First-principles data

Task: estimate the r2SCAN result for cubic MgGa₂₆N₂₇ (F-43m).
Answer: density 5.96 g/cm3, energy relative to competing phases 35 meV per atom, cohesive energy (E_coh) 4.42 eV per atom and density of states at the Fermi level 0.19 per eV per atom

Task: estimate the r²SCANh result for monoclinic Ag₂Al₂TeS₃ (C2).
Answer: calculated band gap 2.7 eV

Q: What does r2SCAN give for triclinic Mg₂MnFe₂H₁₀ (P1)?
A: The density is 3.52 g/cm3, the energy relative to competing phases is 27 meV per atom and the cohesive energy (E_coh) is 2.82 eV per atom.

Task: estimate the r2SCAN result for tetragonal BaAg₂O₄ (I4₁/a).
Answer: shear modulus 31 GPa and E-modulus 83 GPa

Task: estimate the r2SCAN result for trigonal NaCuI₂ (P3m1).
Answer: density 4.60 g/cm3, energy relative to competing phases 83 meV per atom and cohesive energy (E_coh) 2.64 eV per atom

Q: What does r²SCAN+rVV10 give for hexagonal Sc₆In₂N₅ (P6₃/mmc)?
A: The atomic volume is 14 Å3/atom.

Task: estimate the r2SCAN result for rhombohedral Hf₂BBi₂ (R-3m).
Answer: net spin moment 0.0 Bohr magnetons per atom

Q: What does r²SCAN+rVV10 give for KAlTe2 (R3)?
A: The atomic volume is 41 Å3/atom.